Simulation summary

According to RPA@r²SCAN, H1 K1 Se1 in I4mm, No. 107 has a formation energy from the elements of -0.77 eV/atom. Experiment gives H1 K1 Se1 (R-3m) a formation enthalpy of -150 kJ/mol. At the PET-OMat-S (machine-learned potential) level, As3 Ga5 P1 Sb1 in R3m, No. 160 shows a formation energy from the elements of -0.28 eV/atom. At the PBEsol level, CsRbAuAs in Ama2 shows a formation energy from the elements of -0.47 eV/atom. According to SCAN+rVV10, Hf2ZrAl in P4/mmm has a formation energy from the elements of -0.28 eV/atom. At the PET-MAD-S 1.6+D3(BJ) (machine-learned potential) level, TeSe2 in C2 (remark: doubtful: it relaxed to a cell whose proportions differ from the given one's by over 8%) shows a formation energy from the elements of -0.01 eV/atom. According to r²SCAN+rVV10, Ni3 W1 Zn2 in P4/mmm, No. 123 has a formation energy from the elements of -0.15 eV/atom. According to r2SCAN, Lu1 Na1 Po1 Te1 in R-3m, No. 166 (SL with (m, n) = (2, 2)) has a formation energy from the elements of -1.36 eV/atom. At the SevenNet-0 (machine-learned potential) level, Ge1 I6 Rb1 Sb1 in P312, No. 149 shows a formation energy from the elements of -0.77 eV/atom. According to PBEsol, C1 Ge3 in P3m1, No. 156 has a formation energy from the elements of 0.56 eV/atom. At the PET-MAD-S 1.6 (machine-learned potential) level, Rb2SrCdAs2 in P-4m2 shows a formation energy from the elements of -0.79 eV/atom. According to RPA@r²SCAN, Pt1 Si2 in Fm-3m, No. 225 has a formation energy from the elements of -0.35 eV/atom. According to r2SCAN, C2 Hf1 N2 Nb3 in P3m1, No. 156 has a formation energy from the elements of -0.79 eV/atom. According to SevenNet-0 (machine-learned potential), Au2 Bi1 Cu1 In1 in P3m1, No. 156 has a formation energy from the elements of 0.00 eV/atom. At the PBEsol level, Pd2 Sr1 Zr1 in P4/mmm, No. 123 shows a formation energy from the elements of -0.59 eV/atom. According to r2SCAN, Zr4CuPdAs6 in I-42m has a formation energy from the elements of -0.88 eV/atom. According to MS-B86bl, Ga2 In2 P1 Sb3 in P3m1, No. 156 (remark: doubtful: it includes the strain energy of another functional's geometry) has a formation energy from the elements of -0.06 eV/atom. According to HSE06, As2 Ga3 In1 Sb2 in R3m, No. 160 (remark: doubtful: it includes the strain energy of another functional's geometry) has a formation energy from the elements of -0.31 eV/atom. At the LDA level, Al1 Nb1 Ni1 Ru1 in P4mm, No. 99 (remark: doubtful: it includes the strain energy of another functional's geometry) shows a formation energy from the elements of -0.40 eV/atom. According to vdW-DF3-opt2, NaCd2AlS4 in I-42m has a formation energy from the elements of -1.01 eV/atom. At the optB86b-vdW level, Cs2MgPbS4 in I-42m shows a formation energy from the elements of -1.05 eV/atom. According to TM, Y2ScGa6 in P6/mmm (remark: doubtful: it relaxed to a cell whose proportions differ from the given one's by over 8%) has a formation energy from the elements of -0.69 eV/atom. According to PBEsol, Hg2 S4 Sn1 Zn1 in I-42m, No. 121 has a formation energy from the elements of -0.32 eV/atom. According to WC, Cu1 Hf2 P3 in P-4m2, No. 115 (remark: doubtful: it includes the strain energy of another functional's geometry) has a formation energy from the elements of -0.84 eV/atom. According to BEEF-vdW, As3 Bi2 Sb4 Se3 in P-1, No. 2 (remark: doubtful: it includes the strain energy of another functional's geometry) has a formation energy from the elements of 0.02 eV/atom.